Nb(110)/BaTiSi₃O₉(0001) interface; r2SCAN+rVV10; closest atomic contact across the interface: 2.12 Å; interface dipole: -0.21 eV
SiTe₂(0001)/rhombohedral Ga₂O₃(0001) interface; r2SCAN+rVV10 (remark: this method failed a lab check: work of separation); work of separation: 0.43 J m⁻²
hexagonal MoTe₂(0001)/LaYO₃(110) interface; r2SCAN+rVV10; work of separation: 0.34 J m⁻²; closest atomic contact across the interface: 3.36 Å; interface dipole: 0.73 eV
Re on c-BN(001); r2SCAN with HSE06 band edges (remark: this method failed its lab check); barrier height ΦBn: 3.23 eV; barrier height ΦBp: 2.55 eV